According to r²SCAN+rVV10, the (120) surface of Hf3Si (P4_2/n) has a surface formation energy of 2.29 J m⁻². At the r²SCAN level, the (10-1) surface of ZrTi12Sn3O32 (C2) shows a surface formation energy of 1.61 J m⁻². According to r²SCAN, the (001) surface of Ti5Al2Sn (I4/mmm) has a surface formation energy of 1.80 J m⁻². According to r²SCAN, the (311) surface of Zr4Zn2O (Fd-3m) has a surface formation energy of 1.86 J m⁻².